The reaction BuSH → SBu* + H* (by S-H scission; BuSH = butanethiol) on bare amorphous HfO2 surface (A = 1.19 nm², P = 10 Pa) was studied in transition-state theory on rev-vdW-DF2//r2SCAN+rVV10 (remark: this method missed its lab check on sticking probabilities; no saddle was found; one patch of a glass that a learned potential made; the product can fall back, so it assumes a further step that takes 1 s), where its log10 of the net rate per site in s⁻¹ at 150 °C, ignoring competing reactions equals 4.4, its log10 of the net rate per site in s⁻¹ at 250 °C, ignoring competing reactions equals 3.6, its log10 of the net rate per site in s⁻¹ at 350 °C, ignoring competing reactions equals 0.8 and its log10 of the net rate per site in s⁻¹ at 450 °C, ignoring competing reactions equals -1.2.
HfO2 with the monoclinic P21/c structure and dual cation substitution by La (3.12%) and Ta (3.12%) (stress-free, Hf30LaTaO64 SQS supercell, one configuration) was studied in r2SCAN+rVV10, where its mean static k value at fixed strain equals 18.0, its lowest principal static κ at fixed strain equals 14.7, its intermediate principal component of the static permittivity tensor (clamped) equals 18.8 and its maximum principal value of the clamped static dielectric tensor (constant strain) equals 20.5.
Within ωB97X-D3(BJ), the transition structure for formation of SiH2ClN(CH3)2 and BHCl2 via gas-phase ligand exchange of SiH3N(CH3)2 with BCl3 (S = 0 pathway) is found to have a length of the forming B–H bond of 1.26 Å and a Mayer bond order of the forming B-H bond of 0.59.
One impact of a neutral 25 eV He atom on bare W(100) (incident along the normal, on a line that passes 1.46 Å from W at the top and 1.59 Å from W at the top, slab at 0 K) was studied in PBEsol molecular dynamics (remark: not checked against measurements; the slab relaxed to another structure in this functional; one trajectory, not a mean), where its kinetic energy of the scattered He equals 12.08 eV and its percentage of initial kinetic energy retained by the reflected helium equals 48.3 %.
Within B2GP-PLYP-D3(BJ)//ωB97X-D3(BJ), the gas-phase dissociative ionization e⁻ + Te(tBu)F → Te(tBu) + F⁺ + 2 e⁻ (remark: not checked against measurements) is found to have a thermochemical threshold E_th(0 K) of 20.93 eV.
Within r2SCAN on r2SCAN+rVV10 geometries, a surface O atom (bonded to H and 2 Al; donating an H bond to O; 3.0 Å below the adsorbate-free surface's top heavy atom) beside reacted F2 (split into 2 × F (on Al)) on amorphous Al2O3 surface with OH at an areal density of 7.2 nm⁻² (surface concentration Γ = 0.90 nm⁻²) (remark: one small patch, and a learned potential made the glass; the surface is metastable, as it has a lower form; other products may be lower) is found to have a ground-state QTAIM charge of O of -1.54 e and a Bader charge of O with the core hole (hole charge included) of -0.93 e.
Within HSE06 ΔSCF on r2SCAN geometries, an In atom (with a share of the trapped electrons; neighbours O at 2.05, 2.15, 2.21 and 2.24 Å; nearest metal Ga at 2.60 Å; 4.67 Å from the defect) at an O vacancy holding one H (charge -1; as H on metal; the missing O was bonded to 2 In, 1 Ga and 1 Zn; nearest metals In at 2.0 Å, Zn at 2.0 Å, Ga at 2.5 Å, In at 2.6 Å and Zn at 3.1 Å) in amorphous In-Ga-Zn oxide (In:Ga:Zn = 1:3:6) (remark: not checked against measurements; a learned potential made the glass; the structure isn't a minimum in HSE06; metals trap two of the electrons, and in HSE06 such forms are almost never as stable as charge +1; includes a lasting rearrangement of the glass; without the cell's charged background, about 0.2 eV higher per unit of positive charge) is found to have an In 3d binding energy relative to the average for indium in the defect-free film of -0.45 eV.
N on Ge's site in zinc-blende GeSi (F-43m) (with the pure elements as reservoirs) was studied in r2SCAN with HSE06 band edges (remark: not checked against measurements), where its midgap formation energy equals 1.69 eV and its lowest-formation-energy charge state at midgap equals 0.00 e.
Within HISS, vacant O site near the boundary between non-crystalline HfO2 and non-crystalline In2O3 (1.0 Å into the amorphous HfO2 from interface 1, total charge 0, reaction: the O vacancy + H2 → 2 H on its cations) (remark: one path at one site in one model; an end point may not be fully relaxed; may include a change elsewhere in the stack; the path dips below its start; not checked against measurements) is found to have a ΔE_IS vs. neutral site + H2(g) of 0.73 eV.
Within RPBE//rev-vdW-DF2, AlBr2Cl(a) → AlBrCl(a) + Br(a) on Al3Sc(111)-Al/Sc (remark: this method puts whole depositions too far uphill) is found to have a surface reaction energy ΔE, each adsorbate in its own cell of -0.23 eV.
gaseous TiBr3 (name: titanium tribromide) was studied in B2GP-PLYP-D3(BJ)//ωB97X-D3(BJ), where its vertical ionization energy equals 8.45 eV.
An O atom (bonded to 2 Si at 1.61 to 1.66 Å with an angle of 132°; 0.1 Å into the Si from the interface) in a stack of Si2N2O on Si(001) was studied in r2SCAN ΔSCF on HSE06 geometries (remark: atoms' shifts narrowly missed their lab check; one small model of the interface; includes this model's interface dipole), where its O 1s chemical shift from the average binding energy in the bulk-like region of the amorphous Si2N2O equals 0.20 eV.
Within RPBE, HCHO on clean Ir(111) (adsorbed without dissociation, 0.98/nm²) (remark: at best metastable, as a reacted form is lower in r2SCAN+rVV10) is found to have a shortest interfacial C-Ir bond, adsorbate C to substrate Ir of 2.11 Å.
Within LAK on r2SCAN geometries, an O atom (bonded to 1 In, 1 Ga and 1 Zn; 2.00 Å from the defect) at interstitial H (charge +1; as a hydroxyl; nearest metals In at 2.6 Å, In at 2.6 Å, Zn at 2.8 Å, In at 2.8 Å and Zn at 3.0 Å) in a-InGaZnO4 (low density, 4.75 g/cc) (remark: such values missed their lab check; a learned potential made the glass) is found to have a ¹⁷O quadrupole coupling C_Q (eQV_zz/h) of 3.45 MHz.
Within HSE06 ΔSCF on r2SCAN geometries, an O atom (of a hydroxyl; neighbours Zn at 2.01 Å (which has 4 O), In at 2.25 Å (5 O), In at 2.27 Å (6 O); H at 0.989 Å; 0.99 Å from the defect) at interstitial H (charge -1; as a hydroxyl; nearest metals Zn at 2.6 Å, In at 2.7 Å, In at 2.8 Å, In at 3.0 Å and Ga at 3.2 Å) in amorphous In-Ga-Zn oxide (In:Ga:Zn = 2:2:1) (remark: a learned potential made the glass; metals trap two of the electrons, and in HSE06 such forms are almost never as stable as charge +1; includes a lasting rearrangement of the glass; without the cell's charged background, about 0.2 eV higher per unit of positive charge) is found to have an O 1s binding energy relative to the average for oxygen in the defect-free film of 0.85 eV.
tetragonal P42/nmc HfO2 containing 6.25 Sr atoms per 100 cation sites and 3.12 compensating vacancies per 100 O sites (dopants successively filling adjacent cation sheets normal to the polar phase's [010] direction) (Hf30Sr2O62 periodic cell, no epitaxial constraint, relaxed lattice) was studied in DFT-LDA (remark: the same calculation in r2SCAN+rVV10 missed its lab check; the tetragonal cell is distorted, and is tetragonal only on average), where its mean static k value at fixed strain equals 29.2, its lowest principal static κ at fixed strain equals 24.2, its intermediate principal component of the static permittivity tensor (clamped) equals 26.0 and its maximum principal value of the clamped static dielectric tensor (constant strain) equals 37.5.
substitutional F on the O site in amorphous In-Ga-O (In:Ga = 3:1) (O site originally coordinated by Ga (1.85 Å) and three In (2.17, 2.31, 2.32 Å), E_F at the CBM, referenced to ½F2 and ½O2) was studied in r2SCAN meta-GGA (remark: a learned potential made the glass; not checked against measurements; one site in one model), where its E_f (q = +1) equals -0.82 eV.
The etch step HBr(g) → Br (on 1 Ga) + H (on 1 O) (HBr splitting its H-Br bond, starting over Ga and O) on fluorinated β-Ga2O3(010), with 2.9 terminal F and 8.7 bridging F per nm² (1.37 nm² slab model) was studied in r2SCAN+rVV10 (remark: the surface is metastable, as it has a lower form), where its ΔZPE‡ (relative to the adsorbed state) equals -0.05 eV, its ZPE(TS) − ZPE(separated reactants) equals 0.01 eV, its ZPE correction to the reactant adsorption energy equals 0.05 eV and its ZPE correction to the reaction energy (separated reactants → product) equals 0.16 eV.
the gas-phase abstraction Ir(MeCp)(chd) + NH2 → Ir(cyclo[C(CH2)CHCHCHCH])(chd) + NH3 (chd: 1,3-cyclohexadiene) was studied in ωB97X-D3(BJ), where its reacting C-H bond length in reactant 1 equals 1.10 Å, its Mayer bond order of the reacting C-H bond in the first reactant equals 0.96, its first reactant's Hirshfeld charge on iridium equals 0.15 e and its Hirshfeld charge q(C) at the first reactant's reaction site equals -0.11 e.
Within ωB97X-D3(BJ), gaseous W(CO)5 (name: pentacarbonyltungsten) is found to have a zero point energy (ZPE) of 1.132 eV.
Within vdW-DF2, Al(acac)3/Cu(111) (bare surface) (adsorbed without dissociation, 0.67/nm²) (remark: the same calculation in r2SCAN+rVV10 missed its lab check) is found to have an energy of adsorption, negative when adsorption is favorable of -0.53 eV.
Within RPBE, dinickel silicide (#62) (remark: not checked against measurements) is found to have an areal ballistic conductance for transport normal to the (001) plane of 0.577 ×10¹⁵ S/m², an areal ballistic conductance for transport normal to the (100) plane of 0.647 ×10¹⁵ S/m², an areal ballistic conductance for transport normal to the (010) plane of 0.607 ×10¹⁵ S/m², an areal ballistic conductance for transport normal to the (110) plane of 0.637 ×10¹⁵ S/m², an areal ballistic conductance for transport normal to the (101) plane of 0.645 ×10¹⁵ S/m² and an areal ballistic conductance for transport normal to the (011) plane of 0.604 ×10¹⁵ S/m².
Within DFT-LDA, Te-doped polar orthorhombic Hf0.5Zr0.5O2 (Pca2₁) with Te on 6.25% of cation sites (zero pressure, single Hf15Zr15Te2O64 SQS realization, lowest switching path found with all atoms free to move independently, 32 f.u.) (remark: not checked against measurements) is found to have a transition-state energy for polarization switching, relative to the initial polar state of 51.6 meV per formula unit.
A strontium atom occupying a zirconium lattice site in monoclinic zirconium oxide (charge -2, atom: Zr with 7 O at 1.95 to 2.29 Å, 4.0 Å from the defect) was studied in PBEsol ΔSCF on r2SCAN geometries (remark: such values missed their lab check, which had only other elements), where its Zr 3d XPS chemical shift relative to the defect-free host equals -0.51 eV.